DFT results

- tetragonal Ba₅Zr₂Ti₂WN₁₀ in P4, wavelength: 1550, thickness: 10: r2SCAN+rVV10, from the optical spectrum Drude plasma frequency 1.93 eV
- rhombohedral SiBCP(011̄5) surface in R3m: DFT (r2SCAN) (remark: may be polar) specific surface energy 2.47 J/m2
- Sc2TiB4N in R-3m: DFT (PBEsol) volumetric mass density 4.23 g/cm³, E_hull (compound itself excluded from the hull) 29 meV per atom, D(EF) 0.26 per eV per atom
- monoclinic TaVO₅ in Cc: r2SCAN+U+rVV10 shear modulus of elasticity 75 GPa, Young modulus 188 GPa